{"formula": "Cs2TlTiOF5", "sg": "I4mm", "xc": "r2SCAN shifted to the HSE06 gap", "long-wavelength limit of the optical refractive index n_∞": 1.69, "clamped-ion dielectric permittivity ε(∞)": 2.86, "refractive index at 589 nm": 1.71, "Δn (long-wavelength limit)": 0.121, "birefringence at a wavelength of 589 nm": 0.134, "V-number": 40}
{"formula": "strontium yttrium tantalate", "sg": "C2/m", "xc": "r2SCAN shifted to the HSE06 gap", "long-wavelength limit of the optical refractive index n_∞": 1.95, "clamped-ion dielectric permittivity ε(∞)": 3.82, "refractive index at 589 nm": 1.99, "Δn (long-wavelength limit)": 0.019, "birefringence at a wavelength of 589 nm": 0.020, "V-number": 39}
{"formula": "TlIrCl6", "sg": "R-3m", "xc": "r2SCAN+rVV10 shifted to the HSE06 gap", "long-wavelength limit of the optical refractive index n_∞": 2.16, "clamped-ion dielectric permittivity ε(∞)": 4.65, "refractive index at 589 nm": 2.82, "Δn (long-wavelength limit)": 0.707, "birefringence at a wavelength of 589 nm": 1.914, "optical absorption edge at 1 μm⁻¹ (direct transitions only) [eV]": 2.09}
{"formula": "Na5 Np1 S5", "sg": "C2/m", "xc": "r2SCAN shifted to the HSE06 gap", "long-wavelength limit of the optical refractive index n_∞": 2.21, "clamped-ion dielectric permittivity ε(∞)": 4.86, "refractive index at 589 nm": 2.76, "Δn (long-wavelength limit)": 0.068, "birefringence at a wavelength of 589 nm": 0.209, "optical absorption edge at 1 μm⁻¹ (direct transitions only) [eV]": 1.81}
{"formula": "Mg2 Nb1 Pd3 Sb3", "sg": "Cc", "xc": "r2SCAN shifted to the HSE06 gap", "long-wavelength limit of the optical refractive index n_∞": 4.63, "clamped-ion dielectric permittivity ε(∞)": 21.4, "refractive index at 589 nm": 4.43, "Δn (long-wavelength limit)": 0.031, "birefringence at a wavelength of 589 nm": 0.067, "optical absorption edge at 1 μm⁻¹ (direct transitions only) [eV]": 0.99}
{"formula": "C2 Er7 I12 N1", "sg": "P-1", "xc": "r2SCAN+rVV10 shifted to the HSE06 gap", "long-wavelength limit of the optical refractive index n_∞": 2.27, "clamped-ion dielectric permittivity ε(∞)": 5.17, "refractive index at 589 nm": 2.43, "Δn (long-wavelength limit)": 0.069, "birefringence at a wavelength of 589 nm": 0.111, "optical absorption edge at 1 μm⁻¹ (direct transitions only) [eV]": 3.00}
{"formula": "Co1 Mn2 O6", "sg": "C2/m", "xc": "r2SCAN+U+rVV10 shifted to the HSE06 gap", "long-wavelength limit of the optical refractive index n_∞": 2.60, "clamped-ion dielectric permittivity ε(∞)": 6.76, "refractive index at 589 nm": 2.82, "Δn (long-wavelength limit)": 0.564, "birefringence at a wavelength of 589 nm": 0.670, "optical absorption edge at 1 μm⁻¹ (direct transitions only) [eV]": 2.82}
{"formula": "Cu1 Fe1 Mn1 O4", "sg": "P4_122", "xc": "r2SCAN+U shifted to the HSE06 gap", "long-wavelength limit of the optical refractive index n_∞": 3.68, "clamped-ion dielectric permittivity ε(∞)": 13.5, "refractive index at 589 nm": 2.15, "Δn (long-wavelength limit)": 0.305, "birefringence at a wavelength of 589 nm": 0.163, "optical absorption edge at 1 μm⁻¹ (direct transitions only) [eV]": 0.76}
{"formula": "YBiRu2O7", "sg": "Imma", "xc": "r2SCAN shifted to the HSE06 gap", "long-wavelength limit of the optical refractive index n_∞": 3.21, "clamped-ion dielectric permittivity ε(∞)": 10.3, "refractive index at 589 nm": 2.39, "Δn (long-wavelength limit)": 0.264, "birefringence at a wavelength of 589 nm": 0.531, "optical absorption edge at 1 μm⁻¹ (direct transitions only) [eV]": 1.56}
{"formula": "Cl12 Mo2 W1", "sg": "P-31m", "xc": "r2SCAN+U+rVV10 shifted to the HSE06 gap", "long-wavelength limit of the optical refractive index n_∞": 2.25, "clamped-ion dielectric permittivity ε(∞)": 5.07, "refractive index at 589 nm": 2.57, "Δn (long-wavelength limit)": 0.017, "birefringence at a wavelength of 589 nm": 0.302, "optical absorption edge at 1 μm⁻¹ (direct transitions only) [eV]": 1.72}
{"formula": "Au1 S2 Sb1", "sg": "P-1", "xc": "r2SCAN+rVV10 shifted to the HSE06 gap", "long-wavelength limit of the optical refractive index n_∞": 2.96, "clamped-ion dielectric permittivity ε(∞)": 8.79, "refractive index at 589 nm": 3.39, "Δn (long-wavelength limit)": 0.585, "birefringence at a wavelength of 589 nm": 0.896, "optical absorption edge at 1 μm⁻¹ (direct transitions only) [eV]": 1.92}
{"formula": "H1 Li4 O15 P5", "sg": "P-1", "xc": "r2SCAN shifted to the HSE06 gap", "long-wavelength limit of the optical refractive index n_∞": 1.59, "clamped-ion dielectric permittivity ε(∞)": 2.52, "refractive index at 589 nm": 1.60, "Δn (long-wavelength limit)": 0.024, "birefringence at a wavelength of 589 nm": 0.025, "V-number": 87}